We ran B3LYP-D4/C-PCM with 12 explicit outer waters on the aqueous [Ir(C₂O₄)(H₂O)₄]⁺ ion (octahedral, singlet, ligand bound by 2 carboxyl O; ligand, in any protonation state: oxalate) and found that its dav(Ir–O_carboxyl) is 2.037 Å, its mean bond length ⟨Ir–Ow⟩ is 2.071 Å, its no. of H-bonds donated to outer H₂O is 8 and its number of H-bonds accepted from outer-shell waters is 5.
When the aqueous-phase reaction of HF plus H₃PO₄ with the low-k SiCOH model cluster Si(CH₃)(OH)₂–OSi(OH)₃ that breaks the Si–O bond (3 additional explicit water molecules, 1 M preassociated etchant, associative pathway) is calculated with ωB97M-V/C-PCM//B3LYP-D4 (remark: this method missed its lab check; in ωB97M-V/SMD it lies below a neighboring minimum, so is no barrier from that side), the ΔG‡ of the second TS (Si–O scission with H transfer, 25 °C) measured from the separated reactants is 53.4 kJ/mol.
We ran DFT (PBEsol) on Zn-Sn co-doped wurtzite AlN with 12.5% Zn and 12.5% Sn on the cation sites (zero stress, single Al₃₆Zn₆Sn₆N₄₈ SQS, lowest-energy unconstrained switching path found, 48 f.u. reversed) (remark: not checked against measurements) and found that its ferroelectric switching barrier is 84.3 meV per formula unit.
We ran r2SCAN ΔSCF on r2SCAN+rVV10 geometries on a Si atom (in C4H12NSi; bonded to 2 H and N, and to 3 O of the surface) of the adsorbed product of the step O-H* + SiH2(NEt2)2 → O-SiH2(NEt2)* + HNEt2 on chlorinated α-Al2O3(0001), with 5.1 terminal Cl and 5.1 bridging OH per nm² (coverage 0.73 per nm²) (remark: not checked against measurements; the product may have lower forms) and found that its ΔEB Si 2p3/2 relative to SiH2(NEt2)2 in the gas phase, Si with 2 H and 2 N neighbours is 2.48 eV, its initial-state part of the Si 2p3/2 shift (relative to Si bonded to 2 H and 2 N in gaseous SiH2(NEt2)2) is 3.69 eV and its final-state (screening) part of the Si 2p3/2 shift (relative to Si bonded to 2 H and 2 N in gaseous SiH2(NEt2)2) is -1.21 eV.